Calculated properties

Q: What does CCSD(T)//ωB97X-D3(BJ) give for the gas-phase dissociative ionization e⁻ + SnMe3(NSi2H6) → SnMe3⁺ + NSi2H6 + 2 e⁻ (remark: not checked against measurements)?
A: The 0 K thermochemical threshold energy is 10.27 eV.

Task: estimate the HSE06 hybrid DFT result for substitutional S on the As site paired with a H interstitial defect in CuAu-I ordered GaInAs2 (atomically ordered alloy, global-minimum geometry for each charge state q) (remark: the pair may not be bound; not checked against measurements).
Answer: (+2/0) charge transition level above the VBM at -1.5% hydrostatic volume change 0.258 eV, (+2/0) charge transition level above the VBM at +1.5% hydrostatic volume change 0.320 eV, defect level E(+2/0) − E_v, (001) biaxial strain of -2% 0.178 eV, defect level E(+2/0) − E_v, (001) biaxial strain of +2% 0.365 eV, thermodynamic transition level (+2/0) relative to the valence band maximum, uniaxial stress along [100] (tetragonal axes) giving -1% strain, energetically preferred orientation 0.226 eV and thermodynamic transition level (+2/0) relative to the valence band maximum, uniaxial stress along [100] (tetragonal axes) giving +1% strain, energetically preferred orientation 0.283 eV

Task: estimate the r2SCAN meta-GGA result for Nb-substituted R3m InGaZnO4 (Ga-site fraction 4%, dopant density 4.9×10²⁰ cm⁻³) (crystal with separate Ga and Zn layers, neutral dopants in a periodic supercell, undoped r2SCAN lattice parameters, C_s site symmetry, without SOC) (remark: not checked against measurements).
Answer: band center of the second-lowest Nb d-derived conduction-band level relative to E_VBM 3.91 eV, lower edge of the second-lowest Nb d resonance in the conduction band relative to the valence band maximum 3.78 eV, top of the second-lowest Nb d sub-band lying in the conduction band relative to the valence band maximum 4.08 eV, filling of the second-lowest Nb d level in the conduction band 0.0 % and localisation on Nb of the next-to-lowest Nb d level in the conduction band 51 %

Q: What does r2SCAN+rVV10 give for a single Ag atom adsorbed on a two-monolayer pseudomorphic Ag film on Ru(0001) (remark: not checked against measurements; the adatom is metastable, as it's lower once it enters or rearranges the surface; it may sink or react before it hops; the added element's arrangement is assumed)?
A: The activation energy for adatom hopping along the easiest direction is 0.039 eV.

Task: estimate the optB88-vdW//rev-vdW-DF2 result for the bond scission of adsorbed CHCHCCH(O)CH2CH2CC that gives CCHCCH(O)CH2CH2CC* and H* on iridium (100) (remark: not checked against measurements).
Answer: ΔE_rxn (species adsorbed separately) 0.38 eV

Task: estimate the r2SCAN+rVV10 result for the etch step (*O)2(*SiCl)SiCl + Cl(g) → (*O)(*SiCl)SiCl2 + *O• (Cl• breaking the Si-O back bond, from the Si side; O inserted in two of its back bonds) on silicon (100)-(2×1) with a single chlorine on each dimer atom (1.18 nm^2 surface supercell) (remark: its electronic state is in doubt; other bonds change too; the saddle covers only a later part of the step).
Answer: zero-point vibrational energy correction to the reaction barrier from the path's starting geometry -0.02 eV

Task: estimate the HISS result for interstitial Ga near the a-Al2O3/a-InGa3Zn2O8 interface (6.8 Å into the amorphous InGa3Zn2O8 from interface 1, bonded to 4 O at charge +3, bonded to 1 In + 3 O at charge +1) (remark: one site in one model; shallow levels aren't counted).
Answer: preferred charge state for a Fermi level at the valence band top of amorphous InGa3Zn2O8 3 e and stable charge state at the CBM of amorphous InGa3Zn2O8 1 e

Q: What does ωB97M-V with measured sublimation enthalpies give for the reaction MoOCl4(g) + 4/7 (CH3)2NNH2(g) → Mo(s) + 4/7 HCN(g) + 4/7 CO(g) + 2/7 N2(g) + 3/14 O2(g) + 4 HCl(g) (remark: this method missed its lab check)?
A: The heat of reaction at 298 K (ΔH) is 1.05 eV.